According to DFT-HSE06, the H interstitial in trigonal Mo2SeS3 (space group P3m1, no. 156) has a charge-state transition level (+/0) referenced to the VBM of 1.10 eV and a charge-state transition level (+/0) under the CBM of 0.07 eV.